Simulation summary

ferroelectric orthorhombic hafnium oxide, defect pair of aluminum on the hafnium site and an oxygen vacancy, in its lowest form at each charge / HSE06 (remark: its two charges lie on unlike sites or axes; not checked against measurements) / (0/+1) defect level above the top of the valence band: 4.14 eV / shift per unit pressure of the (+1/0) defect level measured from the valence band edge, ET − EV: -42 meV/GPa / pressure coefficient of the (+1/0) transition level relative to the conduction band, as depth below the CBM: 51 meV/GPa
wurtzite GaN in P63mc, Mo on Ga's site, net spin 1 μB at charge +2 and 2 μB at charge +1 / HSE06 / (+1/+2) defect level above the top of the valence band: 1.26 eV / (+1/+2) defect level below the bottom of the conduction band: 1.95 eV
beta-silicon nitride, osmium on the silicon site, net spin 2 μB at charge -4 and 1 μB at charge -5, in a metastable form at charge -4 / HISS (remark: one charge is never the lowest (negative U); an unsure charge correction; this method missed its lab check) / (-5/-4) defect level above the top of the valence band: 4.80 eV / (-5/-4) defect level below the bottom of the conduction band: 1.82 eV
α-As2Te3 in C2/m, Sb on Te's site, on the 4i site with 3 As neighbours at a mean 2.82 Å / DD-RSH-CAM + a hydrogenic model with r2SCAN's band mass (remark: spin-orbit coupling matters here, and is left out; this method missed its lab check) / (-1/0) defect level above the top of the valence band: 0.00 eV / (-1/0) defect level below the bottom of the conduction band: 0.61 eV
zirconia in Pca2_1, phosphorus on the oxygen site, on the 4a site with 3 Zr + 1 O neighbours at a mean 2.23 Å / G0W0@r2SCAN + r2SCAN relaxation energies (remark: the host's gap may be too narrow; not converged with the cell's size; not checked against measurements) / (+1/+3) defect level above the top of the valence band: 2.89 eV / (-1/+1) defect level above the top of the valence band: 3.28 eV
zinc-blende gallium antimonide in F-43m, carbon on the antimony site / HSE06 + a hydrogenic model with r2SCAN's band mass (remark: an unsure finite-size correction; spin-orbit coupling matters here, and is left out; not checked against measurements) / (-1/0) defect level above the top of the valence band: 0.02 eV / (-1/0) defect level below the bottom of the conduction band: 0.86 eV
HfSiO4 in I41/amd, P on Hf's site / r2SCAN with HSE06 band edges (remark: the host's gap may be too narrow; this method missed its lab check) / (-1/+1) defect level above the top of the valence band: 2.68 eV / (-1/+1) defect level below the bottom of the conduction band: 4.56 eV / (-2/-1) defect level above the top of the valence band: 6.07 eV / (-2/-1) defect level below the bottom of the conduction band: 1.18 eV / (-3/-2) defect level above the top of the valence band: 6.35 eV / (-3/-2) defect level below the bottom of the conduction band: 0.89 eV
IGZO in P2/m, defect pair of lithium on the zinc site and tin on the gallium site, with its cations ordered, in its lowest form at each charge / DD-r2SCAN (remark: not checked against measurements) / (0/+1) defect level above the top of the valence band: 0.80 eV / shift per unit pressure of the (+1/0) defect level measured from the valence band edge, ET − EV: -21 meV/GPa / pressure coefficient of the (+1/0) transition level relative to the conduction band, as depth below the CBM: 44 meV/GPa
wurtzite zinc oxide, potassium interstitial / DD-RSH-CAM + a hydrogenic model with r2SCAN's band mass (remark: a lower state may be missing; the host's gap may be too wide; this method missed its lab check) / (0/+1) defect level above the top of the valence band: 3.91 eV / (0/+1) defect level below the bottom of the conduction band: 0.03 eV
freestanding buckled arsenene monolayer with one adsorbed O atom / HSE06 (remark: an unsure charge correction; such values missed their lab check) / (-2/0) defect level above the top of the valence band: 2.80 eV / (-2/0) defect level below the bottom of the conduction band: -0.53 eV / charge-state transition energy E(0/-2) on the absolute vacuum scale: -3.06 eV
rutile magnesium fluoride, tantalum on the magnesium site / r2SCAN with HSE06 band edges (remark: spin-orbit coupling matters here, and is left out; less sure for a partly filled d or f shell; the host's gap may be too narrow) / (0/+1) defect level above the top of the valence band: 7.21 eV / (0/+1) defect level below the bottom of the conduction band: 2.25 eV
alpha-aluminum fluoride, copper interstitial / G0W0@r2SCAN + r2SCAN relaxation energies (remark: a lower state may be missing; less sure for a partly filled d or f shell; the host's gap may be too narrow; not converged with the cell's size; not checked against measurements) / (0/+1) defect level above the top of the valence band: 11.28 eV / (-1/0) defect level above the top of the valence band: 11.28 eV